{"compound": "adsorbed CCCH₂CH₂CHO on Ir(100)", "method": "r2SCAN+rVV10//rev-vdW-DF2", "remark": "the same calculation in rev-vdW-DF2 missed its lab check", "E_form (ref. CH₄(g), H₂O(g), H₂(g)) [eV]": 4.28}